Computed values

According to r2SCAN+rVV10, Ag substituting for Pd in PdSe2O5 [C2/c] (1 in 4) has an a-axis lattice constant of 12.25 Å, a unit-cell parameter b of 5.575 Å, a lattice constant c of 7.142 Å, an average bond length at the dopant site (4 nearest neighbors) of 2.139 Å and a relative variation of the volume per atom of 0.795 %. At the DFT-PBEsol level, the point defect Sb_P (next to 3 Nb and 3 Ta) in Ta2Nb4As3P3 [C2] (sublattice concentration 1/9) shows a substitution energy E_sub of 2.50 eV.